crystal, symmetry, functional, result
Y3Ir3Si, C2/m, r2SCAN, formation energy from the elements -0.95 eV atom⁻¹
AgBr₆HgPa, P-31c, r2SCAN+rVV10, cell volume per atom 38.7 Å3/atom
Ca₂HfSb₄Sc, P2/m, r2SCAN+rVV10, modulus of elasticity in shear 28.3 GPa; modulus of elasticity in tension 72.9 GPa; Poisson's ratio 0.29; ρ_calc 5.87 g/cm^3; bulk modulus of elasticity 57.8 GPa; A_U 2.3
Ga2SeS2, Imm2, r2SCAN, electric field gradient (EFG) V_zz at sulfur nuclei -10.5 ×10²¹ V/m²; sulfur electric field gradient (EFG) asymmetry parameter 0.01; magnitude of C_Q(S) 17.6 MHz; highest ν_NQR(S) 8.79 MHz
CaBi2S4, Cmcm, r2SCAN+rVV10, "bandgap pressure coefficient α_P 8.3 meV/GPa; calculated volume deformation potential of the band gap a_V -0.54 eV; calculated direct band gap deformation potential ∂E_g,dir/∂ln V 0.10 eV; bulk modulus of elasticity 65.0 GPa"
delafossite silver indium oxide, -, r2SCAN, "bandgap pressure coefficient α_P 17.8 meV/GPa; calculated volume deformation potential of the band gap a_V -2.18 eV; calculated direct band gap deformation potential ∂E_g,dir/∂ln V -3.08 eV; bulk modulus of elasticity 122 GPa"
CaGe₃Se₄, Pm, HSE06, calculated smallest valence-to-conduction band separation at the same k-point 1.01 eV; calculated E_g^SOC 0.96 eV
CuS₅Sr₂Zr, Cmc2₁, r2SCAN, modulus of elasticity in shear 27.5 GPa; modulus of elasticity in tension 70.5 GPa; Poisson's ratio 0.28; ρ_calc 4.05 g/cm^3; bulk modulus of elasticity 52.9 GPa; A_U 0.51